crystal, space group, system, functional, remark, result
BaY₂ZnO₅(001) slab, "Pnma, orthorhombic", "outermost layer BaO, subsurface Y, from the bulk band edges", r2SCAN, -, E_vac − E_VBM 3.86 eV
La3GaOS5, Pnma, "(101) surface, ending in LaGaS2 over S, from the bulk band edges", HSE06, -, electron affinity 4.15 eV
Na₂CuH₃, "Cmce, orthorhombic", "antisite copper on the sodium sublattice (Cu_Na), 8f position, fractional coordinates 0, 0.05, 0.15, with the compound's decomposition products as reservoirs", r2SCAN with HSE06 band edges, -, E_form (EF at midgap) 1.12 eV
Ni, -, diffusion of the Zn_Ni-v_Ni complex, r2SCAN, -, migration energy (Em) for three-dimensional transport 1.28 eV; highest TS energy among impurity hops 0.75 eV; activation energy of diffusion 2.72 eV; monovacancy formation energy 1.52 eV; solute–vacancy binding energy Eb (Eb > 0 for attraction) 0.08 eV
SrBe3O4, P-62c, "C on O's site, site 2d at 2/3 1/3 0.25", HSE06, further charges may be stable, donor level (0/+) above Ev 2.20 eV; donor level (0/+) below Ec 3.53 eV; acceptor level (-/0) above Ev 3.95 eV; acceptor level (-/0) below Ec 1.77 eV; double acceptor level (2-/-) above Ev 4.96 eV; double acceptor level (2-/-) below Ec 0.77 eV
LaCu₀.₇₅Al₀.₂₅O₃, "R3̄c, rhombohedral", random solid solution, HSE06, -, theoretical band gap 1.83 eV
Ca3MgO4, Cmmm, "Ca vacancy, site 2a at 0 0 0, in the growth that favours it most", r2SCAN with HSE06 band edges, further charges may be stable, formation energy at the VBM for charge state +2 2.12 eV; formation energy at the VBM for charge state +1 2.58 eV; formation energy at the VBM for charge state 0 3.38 eV; formation energy at the VBM for charge state -1 3.40 eV; formation energy at the VBM for charge state -2 4.57 eV
trigonal LaF₃, -, "fluorine diffusing interstitially, ion charge: -1, path: the easiest", r2SCAN on a learned potential's paths, -, migration energy ΔEm 0.08 eV
Ba₆PtRu₂O₁₂Cl₂(011̄1) slab, "P3̄m1, trigonal", "outermost layer O, subsurface Ba and BaO₂Cl, from the bulk band edges", r2SCAN, -, electron affinity 2.36 eV
CrTa2O6, P42/mnm, -, r2SCAN, -, theoretical Eg^dir 0.46 eV; theoretical SOC-corrected band gap 0.26 eV
Na₂UO₂(BO₃), "Cmcm, orthorhombic", "(110) surface plane, outermost layer O, subsurface U, from the bulk band edges", r2SCAN+U, -, E_vac − E_VBM 4.47 eV
HfS₃, "P2₁/m, monoclinic", "nitrogen dopant on a sulfur site (N_S), 2e site (0.62, 0.25, 0.83)", r2SCAN+rVV10 with HSE06 band edges, -, "E_ZPL (hole capture, initial charge -1) 1.22 eV; lattice reorganization energy λ (h⁺ capture, initial q = -1) 0.51 eV; mean phonon energy ħω for hole capture at q = -1 34 meV; Huang–Rhys factor S (lower bound, hole capture, q = -1) 14.8; classical barrier ΔEb for non-radiative hole capture in the -1 charge state 0.25 eV; emission peak energy for radiative hole capture in charge state -1 0.71 eV"
MgCrO₄, "Cmcm, orthorhombic", aluminum dopant on a magnesium site (Al_Mg), r2SCAN with HSE06 band edges, further charges may be stable, photoluminescence linewidth at 300 K for recombination of a valence-band hole with the defect in charge state 0 0.64 eV
SrPdGa₃, "Cmcm, orthorhombic", "neutral strontium vacancy defect (v_Sr), Sr-rich", r2SCAN, -, ΔEf 3.55 eV
wolframite-type ScNbO₄, -, "fluorine dopant on an oxygen site (F_O), Wyckoff site 4g, x = 0.28, y = 0.39, z = 0.06", r2SCAN with HSE06 band edges, -, donor level (0/+) above Ev 4.29 eV; donor level (0/+) below Ec 0.84 eV
Sn₂H₃CPO₃Cl₂(011̄) slab, "P1̄, triclinic", "outermost layer SnH, subsurface Cl, from the bulk band edges", HSE06, -, electron affinity 2.05 eV
InSbS(100) slab, "C2/m, monoclinic", "outermost layer S, subsurface Sb", r2SCAN+rVV10, -, outward displacement of the outermost S atoms relative to the slab centre 0.00 Å
SrZnTi₂O₆(110) slab, "C2/c, monoclinic", "outermost layer O, subsurface Sr, from the bulk band edges", HSE06, -, E_vac − E_VBM 7.02 eV
Lu3Ga5O12, Ia-3d, N on O's site, r2SCAN with HSE06 band edges, -, acceptor level (-/0) above Ev 2.42 eV; acceptor level (-/0) below Ec 2.78 eV
TiNb3N4, Pm-3m, "(111) surface, ending in half a plane of N over TiNb3", r2SCAN, -, workfunction 5.01 eV
AgBi₂Se₃Cl, "P2₁/m, monoclinic", -, r2SCAN+rVV10 with HSE06 band edges, -, p-type limit of EF − EV 0.28 eV; n-type pinning energy below the conduction band minimum 0.22 eV
HfZrO4, Pc, "F on O's site next to Sc on Hf's site, an ordered alloy", HSE06, the host may rearrange around Sc_Hf(+1), association energy (> 0 is attractive) for Fermi level at the host's own trapped hole's level 0.08 eV
ordered Mg₀.₂₅Zn₀.₇₅Se(100) slab, "P4̄3m, cubic", "outermost layer half a layer of Zn, subsurface 2 Se", r2SCAN, -, outward displacement of the outermost Zn atoms relative to the slab centre -1.21 Å
huntite CaMg₃(CO₃)₄(112̄3) slab, -, "outermost layer O, subsurface 2 O, O and Ca, from the bulk band edges", HSE06, -, electron affinity 0.87 eV